Computed values

| Formula | Symmetry | System | Method | Remark | Result | measured |
|---|---|---|---|---|---|---|
| Sr2TiSnO6 | P4/mmm | - | DFT (PBE) | - | V/N 13.2 Å3/atom | - |
| NiMoP2 | P63/mmc | -1.2% uniaxial strain along [0001] | MACE-MPA-0 (machine-learned potential) | without LO-TO splitting | highest optical phonon frequency at Γ 309 cm⁻¹ | - |
| Li5Hg | #187 | - | PET-OMAD-S (machine-learned potential) | - | C44 6.67 GPa; polycrystalline Poisson's ratio ν (Hill average) 0.363; polycrystalline longitudinal sound velocity 2.824 km/s; transverse elastic wave velocity in the polycrystal 1.308 km/s; Debye temperature derived from elastic moduli 160.9 K | - |
| ReNb2S6 | - | two-dimensional structure | DFT (PBEsol) | - | formation energy per atom -1.01 eV atom⁻¹ | - |
| Mo2W2S7Se | #6 | - | rev-vdW-DF2 | doubtful: the k-points may have missed a band edge, or a crossing of bands | electron effective mass 0.60 m₀ | - |
| 1T-titanium(IV) selenide | - | under biaxial strain of -2.4% in the (0001) plane | PBE+D3(BJ) | without LO-TO splitting | highest optical phonon frequency at Γ 326 cm⁻¹ | - |
| VNbO4 | Cmmm | +0.8% biaxial strain in the (001) plane | DFT (PBEsol) | - | longest center-to-vertex distance in the Nb coordination polyhedron 2.007 Å; strain perpendicular to the (001) plane -0.724 % | - |
| CuNiTi | #107 | - | vdW-DF2 | - | computed band gap Eg 0.00 eV | - |
| ZnGaScO4 | #160 | in the unit cell of InGaZnO4 | DFT (PBE) | - | computed lowest direct band-gap energy E_dir 2.348 eV | - |
| Mg4CdPdAs4 | Pm | - | DFT (PBEsol) | - | ρ 5.022 g/cm3; average distance from each atom to its closest neighbor 2.625 Å; unit-cell edge length a 6.855 Å; b-axis lattice constant 4.177 Å; unit-cell edge length c 7.112 Å; lattice angle β of the conventional cell 91.13 degrees | - |
| Cd5Mg3O8 | #6 | - | MACE-MPA-0 (machine-learned potential) | - | V/N 15.0 Å3/atom | - |
| Sb4S3Te3 | #12 | +1.5% biaxial strain parallel to (100), zero out-of-plane strain | PBE+D3(BJ) | - | E_strain 3.738 meV per atom; avg. in-plane stress (+ = tension) 1.408 GPa | - |
| NbNaS2 | #194 | under biaxial strain of -3.6% in the (10-10) plane | r2SCAN meta-GGA | without LO-TO splitting | highest optical phonon frequency at Γ 431 cm⁻¹ | - |
| Al2AsP | #160 | - | GFN1-xTB (tight binding) | - | V/N 21.4 Å3/atom | - |
| WMo3S8 | P-6m2 | - | rev-vdW-DF2 | - | V/N 17.9 Å3/atom | - |
| AuSbSSe | #160 | under 4 GPa pressure | LAK | - | V/N 27.4 Å3/atom | - |
| Nb2TaCN2 | I4mm | - | r2SCAN meta-GGA | - | formation energy per atom -1.00 eV atom⁻¹ | - |
| V2ZrHfS8 | #10 | sheared by +6.75% between the [010] and [100] axes | TPSS | - | magnetization M 0.17 μ_B/atom | - |
| molybdenum monoarsenide | #109 | - | r2SCAN meta-GGA | - | V/N 16.2 Å3/atom | - |
| GeSi5 | #119 | - | DFT (PBEsol) | - | V/N 20.6 Å3/atom | - |
| Cu3Co7 | #38 | under uniaxial strain of +2% in the [010] direction, other dimensions fixed | MEAM (force field) | - | E_strain 4.111 meV per atom; uniaxial normal stress (compression negative) 5.602 GPa | - |
| Rb5CuSe3 | P-62m | +2% biaxial strain in the (11-20) plane | DFT (PBE) | doubtful | mh* (harmonic average over directions) 2.832 m₀ | - |
| LiSbNF | #160 | - | PBE0@PBE | - | computed lowest direct band-gap energy E_dir 3.943 eV | - |
| NiMnP | #189 | under biaxial strain of -0.8% in the (0001) plane | PET-OMat-S (machine-learned potential) | - | E_strain 0.758 meV per atom; avg. in-plane stress (+ = tension) -0.964 GPa | - |
| Mo3WO12 | - | two-dimensional structure | HSE06 hybrid DFT | - | computed band gap Eg 1.17 eV | - |
| spinel cadmium aluminum oxide | - | -1.6% [001] uniaxial strain | HSE06@PBE | - | computed lowest direct band-gap energy E_dir 4.412 eV | - |
| sphalerite zinc telluride | - | - | GW (G0W0@PBE) | - | computed band gap Eg 1.75 eV | band gap 2.3 eV (300 K) |
| Co2OS | #166 | magnetic moments reversed on every other (0001) plane | DFT (PBEsol) | - | V/N 10.3 Å3/atom | - |
| PbBaOS | #160 | +1% [0001] uniaxial strain | DFT (PBE) | - | unit-cell edge length a 4.108 Å; unit-cell edge length c 20.67 Å; ρ 6.472 g/cm3; average distance from each atom to its closest neighbor 2.767 Å; smallest first-neighbour distance of lead 2.879 Å; longest center-to-vertex distance in the Pb coordination polyhedron 2.966 Å | - |
| Sc2Ge2Te5 | P-3m1 | +1.5% biaxial strain in the (0001) plane | DFT-LDA | - | E_strain 3.521 meV per atom; avg. in-plane stress (+ = tension) 1.359 GPa | - |
| NbTiGe4 | #22 | under biaxial strain of -3% in the (001) plane | CHGNet 0.3.0 (machine-learned potential) | - | E_strain 21.13 meV per atom; avg. in-plane stress (+ = tension) -6.170 GPa | - |
| CuAgCl2 | #160 | - | GFN1-xTB (tight binding) | doubtful | mh* (harmonic average over directions) 3.464 m₀ | - |